Cl-terminated Si(100)-(2×1) (one Cl per dimer atom), C atom (in CH3; bonded to 3 H, and to Si of the surface) of reacted HfCp2Me2 (split into C11H13ClHf (with Cl from the slab, with no bond to the surface) and CH3 (on Si)), coverage 0.85 per nm² by r²SCAN+rVV10 (remark: other products may be lower) => bond distance R(C–H) 1.09 Å, bond length between adsorbate C and surface Si 1.87 Å, height h above the top non-H atom of the adsorbate-free slab -0.1 Å
hydroxyl-covered (0001) face of alpha-Al2O3 bearing 15.3 bridged OH groups per square nanometre, C atom (bonded to H, O and 2 C; C-O 1.41 Å, C-C 1.52 Å) of intact adsorbed Ti(OiPr)4, coverage 0.73 per nm² by r²SCAN+rVV10 => bond distance R(C–H) 1.10 Å, height h above the top non-H atom of the adsorbate-free slab 5.8 Å
amorphous SiO2 with 4.1 Si-CH3 per nm², C atom (in C2H6Al; bonded to 3 H and Al; one of 2 alike) of reacted AlMe3 (split into C2H6Al (on O) and CH3 (on Si)), coverage 0.69 per nm² by r²SCAN+rVV10 (remark: one small patch, and a learned potential made the glass; other products may be lower) => bond distance R(C–H) 1.09 Å, bond distance R(C–Al) 1.94 Å, height h above the top non-H atom of the adsorbate-free slab 1.8 Å
0.25 ML O(hcp)/Ru(0001)-(2×2), C atom (in C5H5Ru; bonded to H, 2 C and Ru; one of 5 alike) of the adsorbed product of the step RuCp2 → Ru(C5H5)* + C5H5*, coverage 0.99 per nm² by r²SCAN+rVV10 (remark: the product may have lower forms) => bond distance R(C–H) 1.08 Å, length of the C–C bond 1.43 Å, bond distance R(C–Ru) 2.17 Å, height h above the top non-H atom of the adsorbate-free slab 3.2 Å
clean Rh(111) surface, C atom (bonded to H and 2 C, and to Rh of the surface; one of 5 alike) of intact adsorbed aniline, coverage 1.01 per nm² by r²SCAN+rVV10 => bond distance R(C–H) 1.09 Å, minimum bond distance r_min(C–C) 1.43 Å, longest C–C bond length 1.46 Å, bond length between adsorbate C and surface Rh 2.17 Å, height h above the top non-H atom of the adsorbate-free slab 2.2 Å
clean Ir(111) surface, C atom (bonded to H and 2 C, and to Ir of the surface) of intact adsorbed (1,3-cyclohexadiene)(methylcyclopentadienyl)iridium, coverage 0.98 per nm² by r²SCAN+rVV10 (remark: partly dissociated, with a bond stretched by over 18%) => bond distance R(C–H) 1.09 Å, minimum bond distance r_min(C–C) 1.49 Å, longest C–C bond length 1.50 Å, bond length between adsorbate C and surface Ir 2.10 Å, height h above the top non-H atom of the adsorbate-free slab 2.1 Å
clean amorphous InGaZnO4, C atom (bonded to 2 H, C and Al; C-C 1.54 Å, C-Al 1.95 Å) of intact adsorbed AlEt3, coverage 0.86 per nm² by r²SCAN+rVV10 (remark: one small patch, and a learned potential made the glass; at best metastable, as a reacted form is lower) => bond distance R(C–H) 1.10 Å, height h above the top non-H atom of the adsorbate-free slab 1.0 Å
Mo(110) with half a monolayer of O adsorbed at three-fold hollows in a (2×1) pattern, C atom (in C3H3N2; bonded to H, C and N; one of 2 alike) of reacted imidazole (split into C3H3N2 (on Mo) and H (on Mo)), coverage 0.89 per nm² by r²SCAN+rVV10 (remark: other products may be lower) => bond distance R(C–H) 1.08 Å, length of the C–C bond 1.36 Å, bond distance R(C–N) 1.39 Å, height h above the top non-H atom of the adsorbate-free slab 2.0 Å
a-HfO2 functionalized with OH at 6.7 groups/nm², C atom (bonded to H, O and C, and to O of the surface) of intact adsorbed butanal, coverage 0.84 per nm² by r²SCAN+rVV10 (remark: one small patch, and a learned potential made the glass; a bond of the surface opens) => bond distance R(C–H) 1.10 Å, bond distance R(C–O) 1.39 Å, length of the C–C bond 1.51 Å, bond length between adsorbate C and surface O 1.45 Å, height h above the top non-H atom of the adsorbate-free slab -0.6 Å
clean W(110) surface, C atom (bonded to H and 2 C, and to 2 W of the surface; C-C 1.48 to 1.52 Å, C-surface W 2.29 to 2.49 Å) of intact adsorbed RuCp2, coverage 0.88 per nm² by r²SCAN+rVV10 (remark: partly dissociated, with a bond stretched by over 18%) => bond distance R(C–H) 1.18 Å, height h above the top non-H atom of the adsorbate-free slab 1.9 Å
β-Si3N4 (10-10) surface without adsorbates, C atom (in CH3Al; bonded to 3 H and Al) of reacted AlMe2Cl (split into CH3Al (on N), CH3 (on Si) and Cl (on Si)), coverage 0.76 per nm² by r²SCAN+rVV10 (remark: other products may be lower) => bond distance R(C–H) 1.09 Å, bond distance R(C–Al) 1.92 Å, height h above the top non-H atom of the adsorbate-free slab 3.0 Å